1. Sb3Te2 (R-3m), (01-12) surface: r²SCAN vacuum work function 4.27 eV
2. tetragonal Tb2TiAl9 (No. 123): r²SCAN ΔEf -0.43 eV/atom
3. tetragonal LaNi2P2 (No. 139): PBEsol shear elastic modulus 85 GPa, Young's modulus 211 GPa
4. orthorhombic SrV3O9 (No. 20): r²SCAN density 2.89 g/cc, energy above the convex hull of competing phases 127 meV per atom, cohesive energy per atom 5.68 eV/atom